DFT results

HSE06 predicts that CaK2Cl4 (C2/m, No. 12) (+2% biaxial strain in the (010) plane, other dimensions held) has a calculated minimum vertical band gap of 6.362 eV. PET-OMAD-S (machine-learned potential) predicts that In2Ga2AlAs5 (I-4m2) has a cell volume per atom of 24.9 Å³ per atom. PET-MAD-S 1.6 (machine-learned potential) gives W5Nb3 (P-4m2) a ΔH_f of 0.15 eV per atom. HSE06 gives ordered Ba2SeBr0.5Cl1.5 (Cm, No. 8) a calculated minimum vertical band gap of 4.229 eV.